Compound; Space group; Case; Functional; Remark; E_vac − EF [eV]
Zr3Pt3ZnAl2; -; film, in (010) orientation,, ~12 Å thick ({10-10} of the parent hexagonal lattice), outermost Pt replaced by Ni; DFT-HSE06; -; 3.8
MgPtNiAl; F-43m, no. 216; (110) face, thickness t = 8.5 Å; DFT-HSE06; doubtful; 4.4
PdNiSn4; P4/mmm, no. 123; (101) face, thickness t = 11.0 Å; DFT-r2SCAN; -; 4.4
Ni3Ge; -; (100) film, about 9 Å thick; HISS; -; 4.8